Calculated properties

With HISS, we obtain for interstitial C in monoclinic HfO2 (space group P21/c) (net spin 0 μB at charge 0 and 1 μB at charge -1, in a metastable form at charge -1) (remark: a lower electronic state was found; one charge is never the lowest (negative U); the host also self-traps holes; such values missed their lab check) an emission linewidth at 0 K for hole capture by the -1 charge state of 0.62 eV.